Simulation summary

Within r2SCAN, Ge2 Mn7 Rb1 (Cmcm, no. 63) is found to have an atomic volume of 21 A^3/atom.

Within r2SCAN+rVV10, Bi2 Pb1 Te7 (P-3m1, no. 164) is found to have an atomic volume of 35 A^3/atom.

Hg1 O24 Sn7 Sr8 (P-1, no. 2) (treated as non-magnetic) was studied in r2SCANh, where its atomic volume equals 13 A^3/atom.

Ga4 O9 Sc2 (C2/m, no. 12) was studied in r2SCAN, where its atomic volume equals 11 A^3/atom.